DFT results

| crystal | symmetry | method | remark | energy of mixing from ZrTi2AgN and ZrTi2CuN in the P4/mmm structure [meV/atom] |
|---|---|---|---|---|
| tetragonal AgCuN2Ti4Zr2 | I4/mmm | rev-vdW-DF2 | doubtful: it includes the strain energy of another functional's geometry | 4.255 |